Formula, Space group, Theory, N-type doping limit below G0W0's conduction-band bottom [eV]
RbNa2NbO4, I-42m, "r2SCAN for the defects, against the other code's G0W0 band edges", 0.28